First-principles data

We ran HSE06 hybrid DFT on TaNbNi (Fddd) (remark: doubtful: it includes the strain energy of another functional's geometry) and found that its formation energy is -0.2 eV/atom.
When MnRhCoGa(110) (F-43m) (6.2 Å thick) is calculated with DFT (PBEsol), the net magnetic moment is 1.1 μB/atom.
We ran r2SCAN meta-GGA on Sr5Pd2Ag (Fmmm) and found that its lattice constant a is 11.66 Å, its lattice constant b is 11.66 Å and its lattice constant c is 15.55 Å.
When Cs3KIn6 (I-4m2) is calculated with r²SCANh+SOC, the theoretical band gap is 0.5 eV.
We ran r2SCAN meta-GGA on Si_O (next to 1 Ti) in BaTiO3 (Pm) (1 in every 18 substituted) and found that its substitution energy is 9.9 eV.
We ran PET-OMat-S+D3(BJ) (machine-learned potential) on MgCdHg2Te4(11-20) (R3m) (4.6 Å thick) and found that its surface energy is 0.3 J/m2.
We ran AM05 on CuCrS2(11-20) (R3m) (5.2 Å thick) and found that its work function is 4.8 eV.
We ran HSE06 hybrid DFT on a neutral S vacancy (site 4 of 4) in a sheet of W2MoS4Te2 (27-atom cell) (remark: doubtful) and found that its electron affinity is 3.6 eV.
When the (110) surface of Ge2Si (Cmc21) (11.8 Å film, hydrogen-capped) is calculated with DFT (PBEsol), the surface energy relative to the bulk and H2 molecules is 0.328 J/m².
We ran DFT (PBEsol) on ThSi2-type USi2(100) (5.8 Å thick) and found that its surface energy is 2.0 J/m2.
We ran HSE06 hybrid DFT on SnSeTe(100) (C2/m) (17.5 Å thick) and found that its work function is 5.2 eV.
We ran rVV10 on Ta_Zr (next to 4 S and 2 Se) in ZrSSe (Pm) (1 in every 8 substituted) and found that its substitution energy is 2.0 eV.
We ran DFT (PBEsol) on Ir3Rh(100) (I4/mmm) (9.5 Å thick) and found that its surface energy is 3.2 J/m2.
We ran MVS on Cu3Zn(111) (Pm-3m) (8.4 Å thick) and found that its density of states within about 0.2 eV of the Fermi level is 0.400 states/eV per atom.
When BC2V6 (R-3) is calculated with PET-MAD-S 1.6 (machine-learned potential), the bulk modulus is 199 GPa.
We ran MACE-MPA-0 (machine-learned potential) on MnRuBi3P (Pm) (remark: not the ground state) and found that its formation energy is 0.0 eV/atom.